{"formula": "TlHoS₂", "sg": "R3̄m", "xc": "r2SCAN+rVV10", "hole mass (in the ab plane) [m_e]": 0.62, "hole mass (along c) [m_e]": 0.19}
{"formula": "CoFeS2", "sg": "Aem2", "xc": "r2SCAN+rVV10", "hole mass (along b) [m_e]": 3.2, "hole mass (along a) [m_e]": 8.6, "hole mass (along c) [m_e]": 27}
{"formula": "Na2LiCdBr5", "sg": "Cmc21", "xc": "r2SCAN+rVV10", "hole mass (along b) [m_e]": 0.93, "hole mass (along a) [m_e]": 2.2, "hole mass (along c) [m_e]": 2.8}
{"formula": "Na₃Cr₃SnS₈", "sg": "R3̄m", "xc": "r²SCAN", "hole mass (in the ab plane) [m_e]": 2.4, "hole mass (along c) [m_e]": 8.3}
{"formula": "FrAlTe2", "sg": "C2/c", "xc": "r2SCAN+rVV10", "hole mass (along a) [m_e]": 0.86, "hole mass (normal to the ab plane) [m_e]": 0.90, "hole mass (along b) [m_e]": 7.1}
{"formula": "Ac₄N₂Se₂S", "sg": "C2/m", "xc": "r2SCAN+rVV10", "hole mass (normal to the bc plane) [m_e]": 0.41, "hole mass (along c) [m_e]": 1.6, "hole mass (along b) [m_e]": 2.2}
{"formula": "Li₂NpF₈", "sg": "I4/mmm", "xc": "r²SCAN", "hole mass (in the ab plane) [m_e]": 9.4}
{"formula": "C9H11NO5", "sg": "P21", "xc": "r2SCAN+rVV10", "hole mass (at 3° from c) [m_e]": 2.2, "hole mass (along b) [m_e]": 4.5, "hole mass (at 3° from the normal to the bc plane) [m_e]": 18}
{"formula": "Rb₂PuI₄Br₂", "sg": "C2/m", "xc": "r2SCAN+rVV10", "hole mass (along b) [m_e]": 0.60, "hole mass (at 2° from c) [m_e]": 1.2, "hole mass (at 2° from the normal to the bc plane) [m_e]": 13}
{"formula": "Ce₂USe₅", "sg": "Pnma", "xc": "r2SCAN+rVV10", "hole mass (along b) [m_e]": 1.6, "hole mass (along a) [m_e]": 17, "hole mass (along c) [m_e]": 17}
{"formula": "CsCrP₂S₇", "sg": "C2", "xc": "r²SCAN", "hole mass (at 15° from the normal to the bc plane) [m_e]": 3.7, "hole mass (at 15° from c) [m_e]": 6.2, "hole mass (along b) [m_e]": 14}
{"formula": "C16H16N6O8", "sg": "C2", "xc": "r2SCAN+rVV10", "hole mass (along a) [m_e]": 1.7, "hole mass (along b) [m_e]": 2.4}
{"formula": "BaPbOsO₆", "sg": "P312", "xc": "r²SCAN", "hole mass (in the ab plane) [m_e]": 1.1, "hole mass (along c) [m_e]": 15}
{"formula": "Hg₃TeS₂F₆", "sg": "P3̄m1", "xc": "r2SCAN+rVV10", "hole mass (in the ab plane) [m_e]": 1.3, "hole mass (along c) [m_e]": 4.8}
{"formula": "KCuUTe₃", "sg": "Cmcm", "xc": "r2SCAN+rVV10", "hole mass (along c) [m_e]": 0.98, "hole mass (along a) [m_e]": 36}
{"formula": "PdTiTeO₆", "sg": "P3̄1c", "xc": "r²SCAN", "hole mass (in the ab plane) [m_e]": 4.1, "hole mass (along c) [m_e]": 12}